DFT results

Calculations on Sc6SbAs2Se3 in C2/m, No. 12 with r²SCAN yield an average of the 6 shortest interatomic distances from the Sb site of 2.850 Å.